DFT results

With r2SCAN meta-GGA, we obtain for monoclinic Dy<sub>2</sub>Ru<sub>2</sub>GaSi<sub>3</sub> (Pm) (remark: 4f levels left out) a theoretical band gap of 0.0 eV. With r2SCAN meta-GGA, we obtain for orthorhombic CsKGa<sub>2</sub>O(BO<sub>3</sub>)<sub>2</sub> (C222<sub>1</sub>) a theoretical band gap of 4.2 eV. With HSE06 hybrid DFT, we obtain for hexagonal Ca<sub>3</sub>SbN (P6<sub>3</sub>/mmc) a theoretical band gap of 1.6 eV. With r2SCAN meta-GGA, we obtain for orthorhombic Li<sub>4</sub>MgPd<sub>4</sub>Al (Cmmm) a theoretical band gap of 0.0 eV.